First-principles data

| Formula | Symmetry | Case | Method | Work function [eV] |
|---|---|---|---|---|
| AgSr2(100) surface | Pnma, orthorhombic | thickness t = 8.8 Å | vdW-DF3-opt1 | 2.85 |
| LaCa(110) surface | P4/nmm, tetragonal | thickness t = 10.5 Å | MS-B86bl | 2.62 |
| PtRu2Sc3 | - | (101) film, thickness ≈ 12 Å, indexed as {310} in the underlying cubic cell, Rh substituted for the outermost Ru | hybrid DFT (HSE06) | 3.25 |
| CrW2(001) surface | Cmcm, orthorhombic | thickness t = 10.9 Å | DFT (r2SCAN) | 4.81 |